first transition state in the aqueous cleavage of the Si-O bond of Si(OSiH3)(OH)F-OSiH3 (a cluster model of SiO2) by F⁻ with NH4⁺, 3 further explicit waters, etchant at 1 mol/L, its parts already together, associative path; at this point: Si-F forms
functional: ωB97M-V/SMD//B3LYP-D4
WBI of the Si–O bond to the leaving group: 0.71
charge of the central Si in Knizia's intrinsic atomic orbital scheme: 1.95 e
IAO atomic charge on the departing O atom: -1.02 e
Wiberg bond index of the forming Si–F bond: 0.21